First-principles data

Pb3N2P2 (space group Pm, No. 6); DFT (PBE); volume 23.5 Å³/atom
Fe3GaP (space group Pm-3m, No. 221); r2SCAN meta-GGA; net magnetic moment 1.23 μB/atom
delafossite ScAgO2 (space group R-3m, No. 166); DFT (PBEsol); lowest optical phonon at the zone centre (negative if imaginary) 96.27 cm⁻¹; mean electronic relative permittivity 6.084; long-wavelength refractive index (mean over directions) 2.466; birefringence (extraordinary less ordinary index) -0.127
Y2GeSiO7 (space group Cm, No. 8); GW (G0W0@PBE); calculated band gap 6.52 eV
Ni2InSb (space group P21, No. 4); DFT (PBEsol); density of states within about 0.2 eV of the Fermi level 0.495 states/eV per atom
4H-Au (space group P63/mmc, No. 194); DFT (PBEsol); density of states within about 0.2 eV of the Fermi level 0.295 states/eV per atom; mean Fermi velocity 12.91 10⁵ m/s
RbLuTi2O6 (space group Amm2); r2SCAN meta-GGA; mean electron effective mass 2.12 m_e
TiMoSeTe3 (space group P3m1, No. 156), uniaxial strain ε = -3% along [11-20]; rev-vdW-DF2; mean transverse strain 1.106 %
barium monoferrite (BaFe2S4), +0.8% (001) biaxial strain; DFT (PBE); calculated band gap 0.51 eV
WSn3O8 (space group Pmmm, No. 47); DFT (PBEsol); longest distance from W to its first shell of neighbours 2.061 Å
Cd2SnO4 (space group Pbam, No. 55); MACE-MPA-0 (machine-learned potential); shear modulus (Hill average) 43.94 GPa; Young's modulus (Hill average) 119.0 GPa; Poisson's ratio (Hill average) 0.354; longitudinal speed of sound in a polycrystal 5.150 km/s; transverse speed of sound in a polycrystal 2.450 km/s; elastic Debye temperature 347.1 K
MgZnO2 (space group P-4m2), +0.5% biaxial strain in the (001) plane; DFT-LDA; volume 11.6 Å³/atom
B2AsP (space group R3m, No. 160); r2SCAN meta-GGA; lattice constant a 3.296 Å; lattice constant c 32.30 Å; density 4.180 g/cm³; mean distance to the nearest neighbour 1.991 Å
ordered GaTe0.5Se0.5 (space group P63mc, No. 186); r2SCAN+rVV10; hole mass (harmonic mean over directions) 0.273 m_e; shear modulus (Hill average) 17.97 GPa; Young's modulus (Hill average) 44.62 GPa; elastic constant C11 89.15 GPa; elastic constant C12 22.85 GPa
antifluorite Li2O, +3.6% biaxial (110) strain at constant perpendicular cell length; PET-MAD-S 1.6 (machine-learned potential); energy relative to the unstrained cell 14.05 meV/atom; mean in-plane stress, positive in tension 7.185 GPa
MgZnSiO4 (space group Imma); rigid-ion Morse (force field); lowest optical phonon at the zone centre (negative if imaginary) -143.2 cm⁻¹
LiCuS (space group P63/mmc), +3% biaxial strain in the (0001) plane; PET-OMat-S+D3(BJ) (machine-learned potential) (remark: doubtful: it relaxed to a cell whose proportions differ from the given one's by over 8%); energy relative to the unstrained cell 17.00 meV/atom; mean in-plane stress, positive in tension 6.249 GPa
Sr2SnNbO6 (space group P4/mmm); r2SCAN meta-GGA; volume 13.4 Å³/atom
Hf2ZrV (space group Imm2, No. 44); DFT (PBE); density of states within about 0.2 eV of the Fermi level 1.377 states/eV per atom; mean Fermi velocity 2.224 10⁵ m/s; spin polarisation near the Fermi level -33.91 %; largest spin moment on one atom 1.445 μB
NbW2 (space group I4/mmm); DFT (PBE); elastic constant C13 167.3 GPa; elastic constant C33 419.6 GPa; elastic constant C44 105.3 GPa; Poisson's ratio (Hill average) 0.304; longitudinal speed of sound in a polycrystal 5.173 km/s; transverse speed of sound in a polycrystal 2.745 km/s
Pd (space group Fm-3m); DFT (PBE); bulk modulus 167 GPa; vs measured: bulk modulus 180 GPa (fcc)
MoN (space group P63mc, No. 186); PET-OMAD-S (machine-learned potential); energy relative to the NiAs type structure 308.3 meV/atom
GeSiO4 (space group Cmmm), +1.2% uniaxial strain along [100]; DFT (PBEsol); energy relative to the unstrained cell 1.806 meV/atom; uniaxial stress, positive in tension 5.529 GPa
WO2, freestanding sheet; DFT (PBE); ionization energy 6.45 eV